First-principles data

When the loss of one H atom from adsorbed CH₃OH to the Mo(110) surface, leaving CH₂OH* and H*, at a (CH₃)₃CN precoverage of 2.9 per nm² (1.75 nm² cell) is calculated with harmonic transition-state theory on rev-vdW-DF2 (remark: this method missed its lab check on clean surfaces' barriers), the log10 of the forward rate constant in s⁻¹ (200 °C) is 5.1, the log10 of the forward rate constant in s⁻¹ (300 °C) is 6.3, the log10 of the forward rate constant in s⁻¹ (400 °C) is 7.2, the log10 of the backward rate constant in s⁻¹ (300 °C, per site at unit coverages) is -0.3 and the log10 of the reaction probability per collision from the gas (300 °C, if the layer doesn't block it) is -6.5. When the reaction Al(C2H5)2(acac)* → Al(C2H5)(acac)* + C2H5* on Al/Cu-terminated η2-CuAl(001) (axes b < c < a) (acac: acetylacetonate) is calculated with harmonic transition-state theory on RPBE//rev-vdW-DF2 (remark: the saddle has no imaginary mode on a rigid slab), the log10 of the forward rate constant in s⁻¹ (200 °C) is 3.9, the log10 of the forward rate constant in s⁻¹ (300 °C) is 5.3, the log10 of the forward rate constant in s⁻¹ (400 °C) is 6.3, the log10 of the backward rate constant in s⁻¹ (300 °C, per site at unit coverages) is -1.7 and the log10 of the reaction probability per collision from the gas (300 °C) is -13.1. When the reaction Ni(CH2CHCH2)(Cp)* → Ni(CH2CHCH2)* + (Cp)* on Al/Ni-terminated NiAl(110) precovered with 10.7 H per nm² (0.94 nm² cell) is calculated with harmonic transition-state theory on rev-vdW-DF2 (remark: this method missed its lab check on clean surfaces' barriers; a lower path may have been missed; DFT didn't follow the whole path; may be too fast, as any rise to the separated fragments isn't counted), the log10 of the forward rate constant in s⁻¹ (200 °C) is 3.4, the log10 of the forward rate constant in s⁻¹ (300 °C) is 5.0, the log10 of the forward rate constant in s⁻¹ (400 °C) is 6.1 and the log10 of the reaction probability per collision from the gas (300 °C, if the layer doesn't block it) is -7.3. We ran harmonic transition-state theory on r²SCAN+rVV10//rev-vdW-DF2 on *Ir(CH₂CHCH₂)(CO)₃ → *Ir(CH₂CHCH₂)(CO)₂ + *CO on Ir(111) (CO precoverage 5.6 nm⁻²) (1.61 nm² cell) (remark: the same calculation in rev-vdW-DF2 missed its lab check on clean surfaces' barriers; a bond is so stretched that an adsorbate may be little more than its pieces; a ligand is bound by another atom than usual; an adsorbed state may be short-lived; the barrier may be far too high, as the path may not begin at the reactant's lowest pose; may be too fast, as any rise to the separated fragments isn't counted) and found that its log10 of the forward rate constant in s⁻¹ (200 °C) is 4.6, its log10 of the forward rate constant in s⁻¹ (300 °C) is 6.1 and its log10 of the forward rate constant in s⁻¹ (400 °C) is 7.2. We ran harmonic transition-state theory on r²SCAN+rVV10//rev-vdW-DF2 on the reaction Ru(CH3)Cp(CO)2* → RuCp(CO)2* + CH3* on Ru(0001) precovered with 7.5 NH per nm² (1.59 nm² cell) (remark: the same calculation in rev-vdW-DF2 missed its lab check on clean surfaces' barriers; the layer has a lower arrangement that the search missed; may be too fast, as any rise to the separated fragments isn't counted) and found that its log10 of the forward rate constant in s⁻¹ (200 °C) is 1.7, its log10 of the forward rate constant in s⁻¹ (300 °C) is 3.7, its log10 of the forward rate constant in s⁻¹ (400 °C) is 5.1 and its log10 of the reaction probability per collision from the gas (300 °C, if the layer doesn't block it) is 0.0. We ran harmonic transition-state theory on r²SCAN+rVV10//rev-vdW-DF2 on the reaction Rh(hfac)(CO)* → Rh(CO)* + hfac* on Rh(100) (hfac: hexafluoroacetylacetonate) (remark: the same calculation in rev-vdW-DF2 missed its lab check on barriers) and found that its log10 of the forward rate constant in s⁻¹ (200 °C) is -0.8, its log10 of the forward rate constant in s⁻¹ (300 °C) is 1.6, its log10 of the forward rate constant in s⁻¹ (400 °C) is 3.3 and its log10 of the backward rate constant in s⁻¹ (300 °C, per site at unit coverages) is 4.4. When the elementary step Si₂H₆* → SiH₃SiH₂* + H* on the Si termination of TaSi₂(101̄2) at 9.2 nm⁻² Cl precoverage (1.53 nm² cell) is calculated with harmonic transition-state theory on optB88-vdW//rev-vdW-DF2 (remark: the same calculation in rev-vdW-DF2 missed its lab check on clean surfaces' barriers; the surface itself rearranges; the layer rearranges into a lower form than its reference; it may split as it lands; the layer has a lower arrangement that the search missed; counts from the reactant's rearranged layer; the top may be too high, as its layer is in a higher form than the reactant's; may include a further rebuilding of the surface; the layer is metastable; no saddle was found on the path), the log10 of the forward rate constant in s⁻¹ (200 °C) is -9.1, the log10 of the forward rate constant in s⁻¹ (300 °C) is -5.7 and the log10 of the forward rate constant in s⁻¹ (400 °C) is -3.3. We ran harmonic transition-state theory on RPBE//rev-vdW-DF2 on the reaction MoCp2* → Mo(cyclo[CCHCHCHCH])(Cp)* + H* on Si-terminated Mo5Si3(110) and found that its log10 of the forward rate constant in s⁻¹ (200 °C) is 10.9, its log10 of the forward rate constant in s⁻¹ (300 °C) is 11.3, its log10 of the forward rate constant in s⁻¹ (400 °C) is 11.6 and its log10 of the backward rate constant in s⁻¹ (300 °C, per site at unit coverages) is 3.8.